Simulation summary

RPBE//r2SCAN+rVV10 run on initially bare GaAs(110), after adsorbing 2.2 HBr per nm², reaction HBr(g) → HBr(surface, split or whole), 1.35 nm² cell (remark: r2SCAN+rVV10 missed its lab check on metals) finished: mean reaction energy (from zero up to this coverage) = -0.89 eV, mean reaction energy (from 0.7 per nm² up to this coverage) = -0.92 eV